Simulation summary

crystal, symmetry, theory, result
Ac2MgFeO6, "C2/m, No. 12", r²SCAN+U, average net Bader charge per Mg atom 1.75 e; average net Bader charge per Fe atom 1.95 e; average net Bader charge per Ac atom 2.28 e; average net Bader charge per O atom -1.38 e
YNi4Sb2, "P42/mnm, No. 136", r2SCAN meta-GGA, average net Bader charge per Y atom 1.65 e; average net Bader charge per Ni atom -0.17 e; average net Bader charge per Sb atom -0.48 e
Ta4Fe2N, Fd-3m, r2SCAN meta-GGA, average net Bader charge per Ta atom 0.81 e; average net Bader charge per Fe atom -0.67 e; average net Bader charge per N atom -1.88 e
Ba2BiO4, "I4/mmm, No. 139", r2SCAN meta-GGA, average net Bader charge per Ba atom 1.56 e; average net Bader charge per Bi atom 2.18 e; average net Bader charge per O atom -1.32 e
SrTiV2O8, "C2/m, No. 12", r2SCAN meta-GGA, average net Bader charge per Sr atom 1.71 e; average net Bader charge per Ti atom 2.41 e; average net Bader charge per V atom 2.27 e; average net Bader charge per O atom -1.08 e
CsMnO2, "C2/c, No. 15", r²SCAN+U, average net Bader charge per Cs atom 0.85 e; average net Bader charge per Mn atom 1.66 e; average net Bader charge per O atom -1.26 e
NiRuRhPt, "I-4m2, No. 119", r2SCAN meta-GGA, average net Bader charge per Ni atom 0.25 e; average net Bader charge per Ru atom 0.26 e; average net Bader charge per Rh atom -0.04 e; average net Bader charge per Pt atom -0.47 e
C15H10BrClO3, "P-1, No. 2", r²SCAN+rVV10, average net Bader charge per C atom 0.19 e; average net Bader charge per H atom 0.10 e; average net Bader charge per O atom -1.19 e; average net Bader charge per Br atom -0.08 e; average net Bader charge per Cl atom -0.25 e